Simulation summary

| compound | space group | case | theory | remark | formation energy from the elements [eV/atom] |
|---|---|---|---|---|---|
| Br2Cl4Rb2Se | I4/mmm, tetragonal | - | HSE | - | -1.09 |
| CuF4La | P4/mmm, tetragonal | - | WC | - | -2.89 |
| Al3Co2Cu2 | C2/m, monoclinic | - | MS1 | doubtful: it includes the strain energy of another functional's geometry | -0.22 |
| Co3Ni3Ru2 | Pmmm | - | HSE | doubtful: it includes the strain energy of another functional's geometry | 0.02 |
| HgZn2Cd2STe4 | P1 | P1 order with 56% unlike pairs | HSE | - | -0.55 |
| InGa2Se4 | P-42m | - | GGA-PBEsol | - | -0.44 |
| Hf3P2Sc | P-4m2, tetragonal | - | rSCAN | doubtful: it includes the strain energy of another functional's geometry | -0.96 |
| IrV5 | Cmmm, orthorhombic | - | DFT-LDA | doubtful: it includes the strain energy of another functional's geometry | -0.29 |